Cu₂AgMg, (100) slab, ~10 Å slab cut parallel to {110} of the tetragonal parent structure, with Pd occupying the outermost Ag sites by HSE06 -> calculated band-gap energy 0.0 eV
CdSe [P4₂/mnm, no. 136] by MGGAC -> calculated band-gap energy 2.0 eV; vs measured: CdSe (phase not stated): band gap 1.74 eV (bulk material)
ordered Hf₀.₂Zr₀.₈C(110) surface [I4/mmm, no. 139], 4.7 Å thick film by r2SCAN -> calculated band-gap energy 0.0 eV
BeZnSn2As4 [I-4], (100) surface, 14.3 Å film by HSE06 -> calculated band-gap energy 1.5 eV
Sn₂SiTe₂SeS [Cm, no. 8] by B3LYP -> calculated band-gap energy 1.5 eV
GaPtCoTi(100) surface [I4̄m2, no. 119], 7.7 Å thick film by HSE06 -> calculated band-gap energy 0.0 eV
Bi2SeSCl2 [Pmc21] by HSE06@PBE -> calculated band-gap energy 2.5 eV
La3Ir3Ga2 [Cmcm] by HSE12s -> calculated band-gap energy 0.0 eV
Al₂GdSi₂(112̄0) surface [P3̄m1, no. 164], 8.3 Å thick film by EV93 -> calculated band-gap energy 0.0 eV
Pt₃La₃Ge(010) surface [P1̄, no. 2], 10.9 Å thick film by HISS -> calculated band-gap energy 0.0 eV
Ag₃MgCa₂(101̄0) surface [P3̄m1, no. 164], 8.7 Å thick film by r2SCAN -> calculated band-gap energy 0.0 eV
CrCdO6I [P312], (11-20) surface, 10.2 Å film by HSE06 (remark: not the ground state) -> calculated band-gap energy 2.5 eV
NbF4 [I4/mmm], sheet, 2 layers by optPBE-vdW -> calculated band-gap energy 0.0 eV
Mo2SeTe3 [P2/m], sheet, 1 layer by HSE06 -> calculated band-gap energy 1.6 eV
Hf2WTiC4 [R3m], (11-20) surface, 4.7 Å film by HSE12s -> calculated band-gap energy 0.0 eV
PbZrO₄ [I4₁/a, no. 88] by r²SCAN-L -> calculated band-gap energy 1.9 eV
AgAuBaGe₂(100) surface [I4̄m2, no. 119], 6.9 Å thick film by HSE06 -> calculated band-gap energy 0.0 eV
ordered Hg₀.₅Zn₀.₅S(010) surface [Pmc2₁, no. 26], 20.7 Å thick film by HSE06 -> calculated band-gap energy 1.8 eV
ZnBeTe₂, (010) slab, approximately 8 Å in thickness, {11-20}-oriented with respect to the parent hexagonal axes by HISS -> calculated band-gap energy 3.3 eV
Co₂SrSb₂(101) surface [I4/mmm, no. 139], 4.0 Å thick film by PBEsol -> calculated band-gap energy 0.0 eV
ordered Hf₀.₅Zr₀.₂₅Ti₀.₂₅N(112̄0) surface [R3̄m, no. 166], 6.3 Å thick film by rev-vdW-DF2 -> calculated band-gap energy 0.0 eV
PdY₂Ge [P2₁/m, no. 11] by BLYP -> calculated band-gap energy 0.0 eV
ordered Sc₂LiAl₀.₅Ga₁.₅ [Amm2, no. 38] by HSE12s -> calculated band-gap energy 0.0 eV
Ga₂NiBa(101̄0) surface [R3̄m, no. 166], 7.2 Å thick film by r2SCAN -> calculated band-gap energy 0.0 eV